DFT results

[MACE-MPA-0 (machine-learned potential)] InCu2Ta [Fm-3m, No. 225]: lowest zone-center optical phonon frequency (negative if imaginary) = 117.2 1/cm
[DFT (r2SCAN)] PtPd3Si2 [I-42d, No. 122] (remark: doubtful): ΔE_mix vs. I4/mmm Pt2Si and I4/mmm Pd2Si = -15.58 meV per atom
[rev-vdW-DF2] ordered Zr0.5Hf0.5SeTe [P2/m, No. 10], lattice parameters set to ZrTiSe2Te2 values: density of states N(E) averaged over approximately EF ± 0.2 eV = 0.221 states/eV per atom
[rVV10] Mo2WSe2Te4 [P-6m2, No. 187], under biaxial strain of -4.5% in the (0001) plane: cell volume per atom = 23.7 Å³/atom
[rSCAN] RuNbZrN3 [P6_322, No. 182]: cell volume per atom = 11.0 Å³/atom
[hybrid DFT (HSE06)] Zn2TiGe [P4/mmm, No. 123], lattice parameters set to HfZn2Ge values: density of states N(E) averaged over approximately EF ± 0.2 eV = 0.276 states/eV per atom, average vF = 7.183 10⁵ m/s
[DFT-LDA] Cu2MgSiS4 [Pmn2_1, No. 31], under biaxial strain of -2.4% in the (010) plane: strain energy = 9.073 meV per atom, mean in-plane stress σ∥ (positive = tensile) = -3.293 GPa
[SevenNet-l3i5 (machine-learned potential)] NbRu3 [P63/mmc], on the lattice of VRu3 (remark: without LO-TO splitting): highest optical phonon frequency at Γ = 260 1/cm
[hybrid DFT (HSE06)] ZnCaK2STe2 [Cm, No. 8]: calculated minimum direct energy gap = 2.942 eV
[PET-MAD-S 1.6+D3(BJ) (machine-learned potential)] AlGa2Sb3 [P3m1, No. 156]: cell volume per atom = 28.6 Å³/atom
[DFT (PBEsol)] Pb5SSe4 [I4/mmm]: hole eff. mass (directional harmonic avg.) = 0.122 mₑ
[PBE0] ordered Mg0.75Hg0.25S [Cmmm, No. 65]: calculated minimum direct energy gap = 1.795 eV